* Ho$_{2}$AlGe$_{2}$ (holmium aluminum germanide) [#71]: GGA-PBEsol average linear CTE at 300 K from full quasi-harmonic PBEsol calculations 13.0 10⁻⁶/K, magnitude ratio of negative to positive mode contributions to the CTE at 300 K (PBEsol) 0.0 %
* ordered Ag$_{3}$Cd$_{0.5}$Zn$_{0.5}$ [#225]: PBEsol, fully quasi-harmonic average linear CTE at 300 K from full quasi-harmonic PBEsol calculations 22.6 10⁻⁶/K
* SrB2C6 [P6/mmm]: GGA-PBEsol average linear CTE at 300 K from full quasi-harmonic PBEsol calculations 4.3 10⁻⁶/K, magnitude ratio of negative to positive mode contributions to the CTE at 300 K (PBEsol) 12 %, (∂P/∂T)_V (300–1000 K, PBEsol) 1.65 MPa/K
* Ba2Pd3Ge5 [Ibam]: GGA-PBEsol average linear CTE at 300 K from full quasi-harmonic PBEsol calculations 18.2 10⁻⁶/K, magnitude ratio of negative to positive mode contributions to the CTE at 300 K (PBEsol) 0.0 %, mean linear CTE mismatch vs 21 × 10⁻⁶/K at 300 K (PBEsol) 4.7 10⁻⁶/K
* Ho$_{2}$ThMgAs$_{4}$ (holmium thorium magnesium arsenide) [#123]: GGA-PBEsol average linear CTE at 300 K from full quasi-harmonic PBEsol calculations 10.9 10⁻⁶/K, magnitude ratio of negative to positive mode contributions to the CTE at 300 K (PBEsol) 4 %
* hexagonal Laves phase Al$_{2}$Hf: GGA-PBEsol average linear CTE at 300 K from full quasi-harmonic PBEsol calculations 10.3 10⁻⁶/K, magnitude ratio of negative to positive mode contributions to the CTE at 300 K (PBEsol) 0.0 %
* La$_{4}$Si$_{3}$ (lanthanum silicide) [#220]: GGA-PBEsol average linear CTE at 300 K from full quasi-harmonic PBEsol calculations 10.0 10⁻⁶/K, magnitude ratio of negative to positive mode contributions to the CTE at 300 K (PBEsol) 0.0 %
* ScNb$_{4}$GaSi$_{3}$ (scandium niobium gallium silicide) [#2]: GGA-PBEsol average linear CTE at 300 K from full quasi-harmonic PBEsol calculations 7.2 10⁻⁶/K, magnitude ratio of negative to positive mode contributions to the CTE at 300 K (PBEsol) 0.0 %
* K-Sm-Hg-Tl compound KSm$_{2}$Hg$_{2}$Tl [#123]: GGA-PBEsol average linear CTE at 300 K from full quasi-harmonic PBEsol calculations 21.8 10⁻⁶/K, magnitude ratio of negative to positive mode contributions to the CTE at 300 K (PBEsol) 1 %, adiabatic dT/dP at T = 300 K (DFT-PBEsol) 11.9 K/GPa
* Ag$_{3}$Ca$_{3}$Sb$_{2}$P [#189]: PBEsol, fully quasi-harmonic average linear CTE at 300 K from full quasi-harmonic PBEsol calculations 21.7 10⁻⁶/K
* Y-Ni-Pb compound Y$_{5}$NiPb$_{3}$ [#193]: GGA-PBEsol average linear CTE at 300 K from full quasi-harmonic PBEsol calculations 12.6 10⁻⁶/K, magnitude ratio of negative to positive mode contributions to the CTE at 300 K (PBEsol) 0.0 %
* LaThP$_{2}$ (lanthanum thorium phosphide) [#166]: GGA-PBEsol average linear CTE at 300 K from full quasi-harmonic PBEsol calculations 7.2 10⁻⁶/K, magnitude ratio of negative to positive mode contributions to the CTE at 300 K (PBEsol) 0.0 %
* D022 hafnium trialuminide [#139]: PBEsol, fully quasi-harmonic average linear CTE at 300 K from full quasi-harmonic PBEsol calculations 10.9 10⁻⁶/K
* Zn$_{2}$Ga$_{7}$P$_{9}$ (zinc gallium phosphide) [#44]: GGA-PBEsol average linear CTE at 300 K from full quasi-harmonic PBEsol calculations 6.1 10⁻⁶/K, magnitude ratio of negative to positive mode contributions to the CTE at 300 K (PBEsol) 14 %
* Pr-Pd-Zn compound PrPdZn$_{4}$ [#187]: GGA-PBEsol average linear CTE at 300 K from full quasi-harmonic PBEsol calculations 18.5 10⁻⁶/K, magnitude ratio of negative to positive mode contributions to the CTE at 300 K (PBEsol) 0.0 %, mean linear CTE mismatch vs 21 × 10⁻⁶/K at 300 K (PBEsol) 4.3 10⁻⁶/K
* Mg2Ir5B2As [P4/mbm]: GGA-PBEsol average linear CTE at 300 K from full quasi-harmonic PBEsol calculations 9.0 10⁻⁶/K, magnitude ratio of negative to positive mode contributions to the CTE at 300 K (PBEsol) 0.0 %